The removal of one surface atom as SiI4(g) on H-terminated 4H-SiC(000-1) (one H per top C) with 9.2 H per nm² replaced by I (surface unit cell of 0.98 nm²) was studied in HSE06//r2SCAN+rVV10 (remark: not checked against measurements; an upper bound; on the hexagonally stacked one of this polytype's two terraces; this coverage is unstable against its neighbours, or a lower structure was missed), where its E_rem, lowest value among the sites found, any ligands sourced from the surface equals -3.95 eV.
A Zn atom (neighbours O at 1.97, 1.97, 2.01 and 2.10 Å; nearest metal Ga at 3.11 Å; 3.7 Å from the defect) at an O vacancy with one H 3.9 Å away (charge 0; as H on metal; the missing O was bonded to 2 Ga and 1 Zn; the metals nearest to the vacant site are Zn at 1.4 Å, Ga at 1.9 Å, Ga at 2.3 Å, Zn at 3.1 Å and Zn at 3.7 Å) in amorphous In-Ga-Zn oxide (In:Ga:Zn = 1:3:2) was studied in LAK on r2SCAN geometries (remark: a learned potential made the glass; this form is never the stable one in HSE06), where its s-like net spin within the atom's PAW radius equals 0.003 electrons, its p spin population ρp inside the atom's PAW sphere equals 0.004 electrons and its d-orbital spin population in the atom's PAW sphere equals 0.003 electrons.
Within LAK on r2SCAN geometries, an In atom (neighbours O at 2.10, 2.10, 2.12, 2.22 and 2.26 Å; nearest metal Zn at 3.04 Å; 5.07 Å from the defect) at an O vacancy with one H 2.9 Å away (charge 0; as H on metal; the missing O was bonded to 2 In, 1 Ga and 1 Zn; the metals nearest to the vacant site are Ga at 1.6 Å, In at 2.2 Å, In at 2.3 Å, Zn at 2.4 Å and Ga at 3.2 Å) in a-InGaZnO (In:Ga:Zn = 3:1:1) (remark: not checked against measurements; a learned potential made the glass; the structure isn't a minimum in HSE06; it may ionize in a larger cell; the isotropic part lacks core polarization; this form is never the stable one in HSE06) is found to have a ¹¹⁵In hyperfine tensor average (Axx + Ayy + Azz)/3 of 38.5 MHz, a ¹¹⁵In hyperfine interaction along the principal axis of weakest coupling of 37.9 MHz, a principal value of A(¹¹⁵In) with the second-largest magnitude of 37.9 MHz and a ¹¹⁵In hyperfine interaction along the principal axis of strongest coupling of 39.6 MHz.
An ordered monolayer of the carboxylic acid C12H24O3 (R-COOH → RCOO* + ½ H2, R = 11-hydroxyundecyl) on clean Co(0001) single-crystal surface was studied in rev-vdW-DF2 (remark: not checked against measurements; a small difference, which magnifies errors), where its incremental reaction energy per added molecule (3.81 → 4.76 nm⁻², negative if exothermic) equals -2.2 eV and its incremental reaction energy per added molecule (4.76 → 5.44 nm⁻², negative if exothermic) equals -2.7 eV.
NH2/r-SnO2(110) (clean) (molecular adsorption, coverage 0.78 nm⁻²) was studied in r2SCAN+rVV10, where its substrate deformation energy E_def,sub equals 0.19 eV, its adsorbate strain energy (distortion/interaction analysis) equals 0.13 eV, its interaction energy (E_int) of the distorted fragments, adsorbate and surface equals -2.02 eV, its nonlocal vdW term of the adsorption energy equals -0.15 eV and its change in vibrational zero-point energy (ZPE) due to adsorption equals 0.12 eV.
Se on O's site in bixbyite In2O3 [Ia-3] (net spin 1 μB at charge +3 and 0 μB at charge +2, in a metastable form at charge +3) was studied in HISS (remark: it has rearranged away from the named sites; one charge is never the lowest (negative U); the host also self-traps holes; such barriers missed their lab check, and real ones can be far lower), where its classical thermal barrier for hole capture from the 1D configuration-coordinate model, starting charge state +2 equals 0.07 eV and its Marcus barrier for hole capture in charge state +2 equals 0.08 eV.
Within GGA-PBEsol, V_C-mediated N_C diffusion in cubic diamond (carbon) (path: the lowest for long-range travel, charge -1) (remark: a change of spin could lower the barrier; a rival form or path lies close; the same calculation in r2SCAN missed its lab check) is found to have a pressure derivative of the migration barrier, dE_m/dP of 0.2 Å³, a rate of change of the diffusion barrier with equibiaxial tensile strain in the (001) plane, lowest value over orientations of -179 meV/%, a strain derivative of the migration barrier for biaxial strain in the (001) plane (tensile positive), maximum over orientations of 74 meV/%, a minimum strain derivative of the migration barrier over orientations, uniaxial stress along [110] (tensile strain positive) of -325 meV/% and an upper limit over orientations of the slope of hopping barrier versus tensile strain, uniaxial loading along [110] of 149 meV/%.
Within G0W0@ωB97X-D3(BJ)//ωB97X-D3(BJ), gaseous Co(NH2)(chd) (name: amido(1,3-cyclohexadiene)cobalt) (remark: not checked against measurements; a ground state's spin is unsure) is found to have a binding energy of occupied level 19 counted down from the HOMO, degenerate levels counted once of 12.9 eV, a binding energy of occupied level 20 counted down from the HOMO, degenerate levels counted once of 12.9 eV, a binding energy of occupied level 21 counted down from the HOMO, degenerate levels counted once of 12.9 eV, a binding energy of occupied level 22 counted down from the HOMO, degenerate levels counted once of 14.1 eV, a binding energy of occupied level 23 counted down from the HOMO, degenerate levels counted once of 14.1 eV and a binding energy of occupied level 24 counted down from the HOMO, degenerate levels counted once of 14.5 eV.
The O atom (of those within 4 Å) whose 1s level changes most at an O vacancy (charge +2) in a-InGaZnO (In:Ga:Zn = 2:1:3) was studied in r²SCAN (remark: such values missed their lab check; a learned potential made the glass; some sites include a lasting rearrangement of the glass), where its mean absolute ¹⁷O NQCC (C_Q) for the 7 sites with a first coordination shell of 1 In and 3 Zn equals 2.31 MHz.
Within DD-r2SCAN, a calcium–silicon defect pair (Ca_Zr–Si_Zr) in monoclinic zirconia [P2_1/c] (lowest-energy configuration for each charge state) (remark: not checked against measurements) is found to have an Ω_rel for q = -2 with EF at the valence-band maximum of 11.4 Å³, a relaxation volume for q = -2, EF at the CBM of 10.7 Å³, a formation energy shift per percent of tensile biaxial (001) strain, q = -2, at EF = EV of -113 meV/% and a formation energy change per unit tensile strain under [100] uniaxial stress, q = -2, EF at the valence band maximum of -198 meV/%.
Mg-doped m-ZrO2 (space group P21/c), 3.12 cat.% Mg, with 1.56% compensating and 3.12% uncompensated vacancies on the O sites (unstressed, disorder represented by a single Zr31MgO61 quasirandom cell) was studied in HSE06 on r2SCAN+rVV10 geometries (remark: not checked against measurements), where its highest occupied electronic level measured from that of the polar Pca2_1 structure, with energies lined up at the anions equals 0.50 eV and its conduction band minimum relative to that of the polar Pca21 phase (aligned at the anions) equals -0.22 eV.
gaseous PtMe3(NH2) (name: amidotrimethylplatinum) was studied in binary-encounter-Bethe (BEB) theory on Hartree-Fock orbitals with an ωB97M-V threshold (remark: not checked against measurements), where its ⟨σ_ion v⟩ for Maxwellian electrons at kT_e = 2 eV equals 5.3e-16 m³/s, its ⟨σ_ion v⟩ for Maxwellian electrons at kT_e = 3 eV equals 3.8e-15 m³/s, its ⟨σ_ion v⟩ for Maxwellian electrons at kT_e = 5 eV equals 2.4e-14 m³/s and its ⟨σ_ion v⟩ for Maxwellian electrons at kT_e = 10 eV equals 1.2e-13 m³/s.
Within r2SCAN+rVV10, the etch step *GaF2 + HF(g) → *GaF2-F + H (on 1 N) (HF splitting its H-F bond) on 3/4-ML F-covered GaN(0001) (ML = one F per top Ga) (surface unit cell of 1.05 nm²) (remark: the polar slab has an unscreened field) is found to have a ΔZPE of activation from the adsorbed state of -0.07 eV, a ΔZPE‡ (separated reactants → TS) of -0.01 eV and a ΔZPE of adsorption before reaction of 0.06 eV.
a lone Ni adatom on stepped Pt(111) at the B step (triangular microfacet) was studied in transition-state theory on RPBE with PBEsol's prefactor (remark: the same calculation in r2SCAN+rVV10 missed its lab check on barriers), where its step-down hop rate per path at 25 °C equals 3400 s⁻¹, its step-down hop rate per path at 100 °C equals 220000 s⁻¹, its step-down hop rate per path at 250 °C equals 2.4e+07 s⁻¹ and its step-down hop rate per path at 400 °C equals 3.4e+08 s⁻¹.
Mn dissolved in AlMo3 [Pm-3n] (chemical potentials bounded by the elemental phases or spontaneous vacancy formation, competing compounds not considered) was studied in r²SCAN (remark: this method missed its lab check; this route is in doubt), where its activation energy for Mo-vacancy-mediated diffusion at equilibrium under Mo-rich conditions, referenced to the most stable site equals 6.78 eV and its activation energy for Mo-vacancy-mediated diffusion at equilibrium under Al-rich conditions, referenced to the most stable site equals 5.98 eV.
P-4m2 GaAlAs2 with 6.8×10²⁰ Mg atoms/cm³ occupying 6.25% of the Ga positions (periodically doped ordered alloy, neutral impurities, r2SCAN cell parameters from before doping, excluding SOC) was studied in r²SCAN (remark: the same calculation in HSE06 missed its lab check), where its theoretical band gap change of the undoped host at the same hole concentration in a jellium background equals 0.013 eV, its absorption-edge upshift ΔE (undoped host + jellium, same hole concentration p) equals 0.275 eV, its m*h,opt of the undoped host at matched carrier density with jellium compensation equals 0.486 m0 and its unscreened ħω_p (undoped host, same hole concentration in jellium) equals 1.39 eV.
Within r2SCAN with a full core hole, an O atom (neighbours Ga at 1.81 Å (which has 4 O), Zn at 1.91 Å (4 O), Zn at 2.01 Å (4 O)) in amorphous gallium zinc oxide with an atomic Ga:Zn ratio of 1:5 (pristine structure from quench run 2, 1 eV line broadening, absolute energy scale set by the measured peak of ZnO) (remark: such values missed their lab check; a learned potential made the glass) is found to have a photon energy at which the O K-edge absorption cross section first reaches 0.25 Mb of 532.07 eV, a centre of gravity of the oxygen K-edge X-ray absorption spectrum over 528–548 eV of 538.41 eV, a location of the 1st of 2 maxima in the O K-edge absorption cross-section of 536.1 eV and an energy of the 2nd of 2 peaks in the O K-edge XANES of 545.7 eV.
Co on Ge's site in diamond-cubic Ge [Fd-3m] (neutral, 1 unpaired electron, 1e20 defects/cm³) was studied in PBEsol (partly with r2SCAN force constants) + T-matrix and Boltzmann transport (remark: the same calculation in r2SCAN missed its lab check; leaves out scattering by the defect's spin or reorientation; from a small supercell, whose images affect the defect strongly; the host's gap nearly or wholly closes in this functional; sensitive to a small gap between the defect's levels), where its relative decrease in lattice thermal conductivity κL at 300 K equals 41 % and its thermal resistivity increment ΔW (300 K) equals 14 m K/kW.
Within PBEsol on HSE06 geometries, a hafnium–vacancy defect pair (Hf_Al–V_O) in alpha-alumina [R-3c] (charge -2, spin 1/2, about C1 symmetry, nucleus: Hf with 5 O at 2.10 to 2.33 Å, part of the defect and with the most spin) (remark: hardly checked against measurements for such a metal; the orbital term is left out, and may be large; the isotropic part lacks core polarization) is found to have an isotropic hyperfine coupling constant of ¹⁷⁷Hf of -6.17 MHz and a dipolar ¹⁷⁷Hf hyperfine coupling constant T (A∥ = a_iso + 2T) of -13.2 MHz.
Within GGA-PBEsol, the band of the bend of OH bonded to two Hf (the lower in wavenumber of 2 such; one mode per cell) at the reacting site before the step N-H* + SiMe3(NMe2) → N-SiMe3* + HNMe2 on aminated monoclinic HfO2(001), with 3.8 bridging NH2 and 3.8 bridging OH per nm² (1.1 nm² cell) (remark: such values missed their lab check in r2SCAN+rVV10) is found to have a band position (harmonic approximation) of 877 cm^-1.
Within HISS + one-dimensional multiphonon theory with HSE06 coupling, a tin–fluorine defect pair (Sn_Ga–F_i) in IGZO (InGaZnO4) [P2/m] (ordered cations, spin moment of 1 μB in the +1 charge state and 0 μB in the 0 charge state) (remark: one vibration describes it poorly; from an extrapolated curve; other routes probably dominate; such values missed their lab check badly, and real capture can be far faster) is found to have a hole trapping cross-section at 300 K, direct multiphonon mechanism, trap charge 0 before capture of 2.5e-17 cm².
Within r²SCAN, antimony on the silicon site (Sb_Si) in nickel monosilicide (NiSi) [Pnma] (chemical potentials bounded by the elemental phases or spontaneous vacancy formation, competing compounds not considered) (remark: not checked against measurements) is found to have a Sb impurity formation energy in the Ni-rich limit, referenced to bulk Sb of 0.75 eV and a Sb impurity formation energy in the Si-rich limit, referenced to bulk Sb of 1.70 eV.
Within PBEsol ΔSCF on HSE06 geometries, a Hf atom (bonded to 7 O at 2.05 to 2.63 Å; 3.5 Å from the defect's centre; 2.4 Å into the amorphous HfO2 from the interface) at an O vacancy (charge +2; 0.4 Å into the amorphous HfO2 from the interface) in a stack of a-HfO2 on a-In3GaZn2O8 (remark: atoms' shifts narrowly missed their lab check; one small model of the interface; includes a wider rearrangement of the stack; atoms move off their sites; the frozen core made Hf's shifts 21% too large in test molecules) is found to have a Hf 4f chemical shift from the average binding energy in the bulk-like region of the amorphous HfO2 in the absence of the defect of 0.64 eV, an initial-state term of the Hf 4f XPS chemical shift, measured from the mean peak position within the amorphous HfO2 layer of the model without the defect of 0.70 eV and a Hf 4f final-state shift, referenced to the mean peak position in the interior of the pristine amorphous HfO2 of -0.06 eV.
A C atom (in C3H9O3Si; bonded to 3 H and Si; one of 2 alike) of the adsorbed product of the step O-SiMe3* + O3 → O-SiMe2(CH2-OOOH)* (earlier: SiMe3(NMe2) binds at O-H and loses NMe2 as HNMe2) on α-cristobalite SiO2(101) with 4.9 Q³ silanols/nm² (surface coverage 0.61 nm⁻²) was studied in PBEsol ΔSCF on r2SCAN+rVV10 geometries (remark: not checked against measurements; the product may have lower forms), where its XPS chemical shift of C 1s with respect to C bonded to 3 H and one Si in gaseous (dimethylamino)trimethylsilane equals -0.03 eV.
Bismuth on the carbon site (Bi_C) in boron carbide (B4C) [Cm] (Wyckoff site 2a, coordination number 6 with B ligands, mean distance 1.74 Å, each chemical potential equal to the energy per atom of the pure element) was studied in r2SCAN with HSE06 band edges (remark: not converged with the cell's size; not checked against measurements), where its formation energy with the Fermi level at midgap equals 8.56 eV and its lowest-formation-energy charge state at midgap equals 1 e.
Within r2SCAN-D4/SMD//B3LYP-D4, the acidic hydrolysis of Si(OH)3-OH at the Si-O bond by H3O⁺ in aqueous solution (4 added explicit waters, c(etchant) = 1 mol/L, associative path instead of the lowest path located) (remark: this method missed its lab check; probably too high, as the hydronium must stay beside the bond) is found to have a ΔG‡(25 °C, largest rise from reactants or any earlier minimum) of 67.8 kJ mol⁻¹.
Within r²SCAN, an O vacancy holding one H in amorphous In-Ga-Mg oxide (In:Ga:Mg = 1:1:1) (charge -1, with H bonded to Ga at 1.57 Å, Mg at 1.83 Å, and 2.38 Å from the nearest O) (remark: a learned potential made the glass; this method's wavenumbers just missed their lab check) is found to have a highest harmonic vibrational frequency of H of 2073 cm^-1 and a net atomic charge of H from Bader analysis of -0.55 e.
Within transition-state theory with Eckart tunneling on PBE0-D3(BJ)//ωB97X-D3(BJ), the gas-phase conversion of Ni(CH2CHCH2)2 to Ni(CH2CHCH2)Br via protonolysis by HBr with release of CH3CHCH2 (remark: the same calculation in ωB97M-V missed its lab check on rates) is found to have a log₁₀ of the rate coefficient in cm³ molecule⁻¹ s⁻¹ at 100 °C in the high-pressure limit of -14.9, a log₁₀ of the rate coefficient in cm³ molecule⁻¹ s⁻¹ at 200 °C in the high-pressure limit of -14.5, a log₁₀ of the rate coefficient in cm³ molecule⁻¹ s⁻¹ at 300 °C in the high-pressure limit of -14.2 and a log₁₀ of the rate coefficient in cm³ molecule⁻¹ s⁻¹ at 400 °C in the high-pressure limit of -14.0.
Within rev-vdW-DF2, SiH3Cl on Si-terminated C54 TiSi2(111) with preadsorbed N(CH3)2 (3.7 nm⁻²) (1.36 nm² surface supercell) (remark: an adsorbed state may be short-lived; it may split as it lands) is found to have an adsorbate net charge from Bader charge analysis of -0.01 e, a change in surface work function after adsorption of 0.22 eV and a largest harmonic frequency of the adsorbed species of 2193 cm^-1.
Ni(CH3CH(CH3)NC(CH3)NC(CH3)CH3)* → Ni* + CH3CH(CH3)NC(CH3)NC(CH3)CH3* on the Al-terminated Ni2Al3(10-11) surface was studied in harmonic transition-state theory on r2SCAN+rVV10//rev-vdW-DF2 (remark: the same calculation in rev-vdW-DF2 missed its lab check on barriers; the barrier may be far too high, as the top wasn't joined to the reactant; no saddle, as the path falls straight to the products), where its log10 of the forward rate constant in s⁻¹ at 200 °C equals 8.6, its log10 of the forward rate constant in s⁻¹ at 300 °C equals 9.2, its log10 of the forward rate constant in s⁻¹ at 400 °C equals 9.6 and its log10 of the reverse reaction rate per site in s⁻¹ at unit coverages and 300 °C equals 9.9.
The reaction Hf* + 4 F* + 4 Sn(acac)2(g) → Hf vacancy + Hf(acac)4(g) + 4 SnF(acac)(g) at a top Hf atom (originally bonded to 6 F) on HfOF2 in the amorphous phase (surface unit cell of 1.39 nm²) was studied in HSE06-D3(BJ)//r2SCAN+rVV10 (remark: r2SCAN+rVV10 missed its lab check on which materials etch; one site of one small amorphous model), where its net reaction energy per atom removed equals 1.69 eV.
Within r2SCAN+rVV10, a T-phase (P42/nmc) Hf0.5Zr0.5O2 (100) film with 8 layers of metal ions and vacuum on both sides (indexed with a = 3.6 Å, b = 3.6 Å, c = 5.2 Å, alternating Hf/Zr layers, coverage of 1 HF per 37 Å² surface cell on each side) (remark: not checked against measurements; it may have no barrier to the lower form; only metastable) is found to have an E_surf (mean of both faces, relative to the crystal and free HF at 0 K) of 0.6 J/m², an E_rel w.r.t. monoclinic P21/c bulk and HF(g) at 0 K of 280.1 meV per cation and an E_rel with respect to the lowest minimum located for this film of 2 meV per cation.